First-principles data

| compound | symmetry | case | theory | remark | result |
|---|---|---|---|---|---|
| EuHg3 (0001) | P6_3/mmc, hexagonal | 5.0 Å thick layer | hybrid DFT (HSE06) | not the ground state; doubtful | net magnetic moment μ 1.9 μ_B/atom |
| CoPt2Cu (100) | I4/mmm, tetragonal | 5.7 Å thick layer | vdW-DF-C09 | doubtful: it includes the strain energy of another functional's geometry | surface energy γ 2.8 J m⁻² |
| Gd2Mo3O12 | P-421m | V substituting for Mo (site 1 of 2), 1 in 6 | hybrid DFT (HSE06) | - | theoretical max. energy gap near EF 3.559 eV; theoretical energy gap between occupied and unoccupied states 0.914 eV; total spin moment ms of the cell 27 μB; largest local magnetic moment (spin contribution) 6.844 μB |
| Sr2Sc2O5 (010) | C2/m, monoclinic | 4.1 Å thick layer | hybrid DFT (HSE06) | - | mean nearest-neighbour (NN) spacing 2.051 Å; separation of the film's two opposite outermost atomic planes 2.153 Å; minimum interatomic distance 1.914 Å |
| Ta2W3S8Se2 | P1, triclinic | Sb_Ta center (site 2 of 2), on 1 of 4 sublattice sites | rVV10 | doubtful: the average over energy may be far from the value at the Fermi level itself, and can even change the other way | mean density of states in a window of roughly ±0.4 eV centred on EF 0.272 states/eV per atom |
| δ-WN | - | Ag_W center, on 1 of 18 sublattice sites | r²SCAN+SOC | - | mean density of states in a window of roughly ±0.4 eV centred on EF 0.391 states/eV per atom |
| Cd3Zn2SeTe4 (010) | Imm2, orthorhombic | 8.8 Å thick layer | DFT (PBEsol) | - | ionization potential 5.2 eV |
| ScHf3Zn8 | P3m1, trigonal | v_Zn^{×} center (site 4 of 4), 36-atom supercell, referenced to the pure elements | MACE-MPA-0 (machine-learned potential) | - | defect formation energy 1.7 eV |
| Sr4Au3Bi | I4/mmm, tetragonal | Ag_Au center (site 1 of 2), on 1 of 15 sublattice sites | r²SCAN+rVV10 | - | substitutional energy 0.9 eV |
| K2Mo3As3 | P-6m2, hexagonal | Mo_i^{×} center, cell size N_atoms = 32 | DFT (r2SCAN) | - | largest displacement of a host atom 0.532 Å |
| TlHfS2F (010) | P2_1/m, monoclinic | 7.3 Å thick layer | DFT (PBEsol) | - | theoretical VBM–CBM gap 2.2 eV |
| CaY2Se4 | Imma, orthorhombic | Cl_Se center (4-fold site), on 1 of 32 sublattice sites | optPBE-vdW | doubtful: it includes the strain energy of another functional's geometry | substitutional energy -0.7 eV |
| Y2ScGe2 (100) | P4/mbm, tetragonal | 7.3 Å thick layer | DFT (r2SCAN) | - | surface energy γ 1.6 J m⁻² |
| Nb3Au | Pm-3n, cubic | - | DFT (r2SCAN) | - | mean density of states in a window of roughly ±0.4 eV centred on EF 1.140 states/eV per atom |
| Al6P5As | C222, orthorhombic | Ge_Al center (next to 4 P), x_Ge = 2.78% | hybrid DFT (HSE06) | - | theoretical max. energy gap near EF 2.101 eV; theoretical energy gap between occupied and unoccupied states 0.000 eV |
| Ti5Al2C2N | R-3m, rhombohedral | Hf_Ti center (next to 3 C), on 1 of 20 sublattice sites | DFT (PBEsol) | - | mean density of states in a window of roughly ±0.4 eV centred on EF 0.383 states/eV per atom |